Simulation summary

The (010) surface of alpha-Rb2Te (space group Pnma) (11.0 Å film) was studied in r2SCAN, where its conduction band minimum below the vacuum level equals 1.32 eV. In the lab, Rb2Te (phase not stated) shows an electron affinity of 0.5 eV. the orthorhombic Ca$_2$SrTe$_3$(001) surface (space group Immm, no. 71) (20.4 Å thick layer) was studied in LDA, where its conduction band minimum below the vacuum level equals 3.53 eV. A sheet of InSeF (space group C2/m) (2 layers) was studied in rev-vdW-DF2, where its conduction band minimum below the vacuum level equals 4.90 eV. the α-YSF(100) surface (9.3 Å thick layer) was studied in r2SCAN, where its conduction band minimum below the vacuum level equals 3.31 eV. Within PBEsol, the orthorhombic Al$_2$In$_3$As$_4$Sb(010) surface (space group Imm2, no. 44) (8.5 Å thick layer) is found to have a conduction band minimum below the vacuum level of 4.08 eV. Within PBEsol+D3, the rhombohedral LuCa$_2$SbO$_6$(11$\bar{2}$0) surface (space group R$\bar{3}$, no. 148) (5.7 Å thick layer) is found to have a conduction band minimum below the vacuum level of 2.92 eV. the orthorhombic InRbPo(001) surface (space group Cmcm, no. 63) (8.3 Å thick layer) was studied in PBEsol, where its conduction band minimum below the vacuum level equals 2.96 eV. the rhombohedral B$_2$PSb(11$\bar{2}$0) surface (space group R3m, no. 160) (6.9 Å thick layer) was studied in LDA, where its conduction band minimum below the vacuum level equals 4.91 eV.